Calculated properties

Q: What does rev-vdW-DF2 give for SiHBr2 adsorbate on the silicon-terminated (111) face of TiSi2 in the C54 structure?
A: The d_min(Si–Ti), adsorbate Si to surface Ti is 2.59 Å, the shortest bond between an Si atom of the adsorbate and an Si atom of the surface is 2.85 Å, the largest Br-Si bond length inside the adsorbate is 2.37 Å and the d_Si–H of the adsorbed species is 1.50 Å.

Task: estimate the rev-vdW-DF2 result for the CH(SiH3)CHCHCHCH ring adsorbed on the silicon-terminated (210) face of TiSi (axes ordered b < c < a).
Answer: d_min(Si–Ti), adsorbate Si to surface Ti 2.65 Å, shortest bond between an Si atom of the adsorbate and an Si atom of the surface 2.70 Å, d_min(H–Ti), adsorbate H to surface Ti 1.84 Å, d_min(C–Ti), adsorbate C to surface Ti 2.59 Å, largest Si-H bond length inside the adsorbate 1.64 Å and d_Si–C of the adsorbed species 1.99 Å